| Crystal | Symmetry | Case | Method | Remark | Result | experimental value |
|---|---|---|---|---|---|---|
| NaBiCl<sub>6</sub> | R-3m | - | GW (G₀W₀@HSE06) | - | calculated band gap E<sub>g</sub> 3.35 eV | - |
| TiTa<sub>4</sub>Fe<sub>5</sub> | P4/mmm | under biaxial strain of +1.2% in the (001) plane | r2SCAN | doubtful | density of states within about 0.2 eV of the Fermi energy 0.600 states/eV per atom; spin polarization near E<sub>F</sub> 59.95 %; maximum local spin moment 1.527 Bohr magnetons | - |
| BaCr<sub>2</sub>GaO<sub>8</sub> | P-3 | in the ferromagnetic phase | r2SCAN | - | cell volume per atom 14.1 Å³/atom | - |
| Hf<sub>4</sub>MoIr<sub>3</sub> | I4/mmm | - | PBEsol | - | elastic stiffness c33 367.5 GPa; elastic stiffness c44 84.64 GPa; Poisson's ratio (Voigt–Reuss–Hill average) 0.316; longitudinal wave velocity of the polycrystalline aggregate 4.475 km/s; aggregate shear-wave velocity V<sub>S</sub> 2.321 km/s; Θ<sub>D</sub> (elastic) 300.3 K | - |
| CdZn<sub>4</sub>S<sub>2</sub>Se<sub>3</sub> | Imm2 | - | r2SCAN+rVV10 | - | cell volume per atom 22.2 Å³/atom | - |
| CsMoSeO<sub>6</sub> | P312 | lattice parameters set to CsMoTeO<sub>6</sub> values | AM05+SOC | - | density of states within about 0.2 eV of the Fermi energy 0.179 states/eV per atom | - |
| HfTi2N | Cmmm | - | SevenNet-l3i5 (machine-learned potential) | - | cell volume per atom 15.0 Å³/atom | - |
| YLuSi2 | Amm2 | - | PET-OMat-S (machine-learned potential) | - | modulus of rigidity (Hill average) 58.71 GPa; Hill Young's modulus E<sub>H</sub> 144.7 GPa; Poisson's ratio (Voigt–Reuss–Hill average) 0.233; longitudinal wave velocity of the polycrystalline aggregate 5.160 km/s; aggregate shear-wave velocity V<sub>S</sub> 3.046 km/s; Θ<sub>D</sub> (elastic) 364.2 K | - |
| Sr<sub>2</sub>Au<sub>3</sub>Ag<sub>4</sub> | Fmmm | -0.75% [001] uniaxial strain | MACE-MPA-0 (machine-learned potential) | - | cell volume per atom 22.4 Å³/atom | - |
| SrO2 | I4/mmm | +2% uniaxial strain along [100], other dimensions held | r2SCANh | - | calculated band gap E<sub>g</sub> 4.22 eV | - |
| Al<sub>3</sub>BNP<sub>3</sub> | Cm | under biaxial strain of +1% in the (010) plane | r2SCAN | - | lattice parameter a 11.79 angstrom; unit cell dimension b 3.484 angstrom; c lattice constant 6.233 angstrom; ρ<sub>calc</sub> 2.608 g/cm^3; nearest-neighbor distance averaged over all atoms 1.996 angstrom; shortest B nearest-neighbour distance 1.631 angstrom | - |
| MnPd5Bi | P4/mmm | spins parallel | GAM | - | cell volume per atom 18.8 Å³/atom | - |
| Hg<sub>2</sub>PoTe | P4/mmm | - | PBEsol | - | cell volume per atom 28.2 Å³/atom | - |
| NiAg<sub>2</sub>Mn<sub>2</sub>O<sub>6</sub> | R3 | pressure: 2 GPa | HSE06 | - | calculated band gap E<sub>g</sub> 2.93 eV | - |
| Ni2In-type Mn2Sn | P63/mmc | no spin | r2SCAN | - | density of states within about 0.4 eV of the Fermi energy 2.144 states/eV per atom; energy relative to the FM-initialized state 1353 meV per Mn atom | - |
| Pb<sub>8</sub>S<sub>3</sub>Se<sub>4</sub>Te | P4/mmm | - | SCAN | - | ΔH<sub>f</sub> -0.56 eV/atom | - |
| HZO (HfZrO<sub>4</sub>) | P-4m2 | under biaxial strain of +1.2% in the (001) plane | PET-OMat-S (machine-learned potential) | - | cell volume per atom 11.6 Å³/atom | - |
| Ru2Ta2C3 | C2/m | on the lattice of Cr2Ta2C3 | r2SCAN+rVV10 | - | density of states within about 0.2 eV of the Fermi energy 0.461 states/eV per atom | - |
| Hf<sub>2</sub>Sn<sub>2</sub>C<sub>3</sub>O | R-3m | pressure: 15 GPa | TM | - | cell volume per atom 12.1 Å³/atom | - |
| silver indium telluride (AgInTe<sub>2</sub>) | P3m1 | - | WC | - | calculated band gap E<sub>g</sub> 0.00 eV | AgInTe2 (chalcopyrite, I-42d): band gap 0.96 eV |
| titanium orthosilicate (TiSiO<sub>4</sub>) | I4<sub>1</sub>/a | +3% [110] uniaxial strain | QSGW | - | calculated smallest valence-to-conduction band gap at the same k-point 5.109 eV | - |
| La<sub>2</sub>TiZnSb<sub>2</sub>O<sub>2</sub> | P-4m2 | - | HSE06 | - | bulk modulus 73 GPa | - |
| LuPdAl | Pnma | - | HISS | - | calculated band gap E<sub>g</sub> 0.00 eV | - |
| Pb2CdH6 | I4/mmm | - | LDA | - | cell volume per atom 11.7 Å³/atom | - |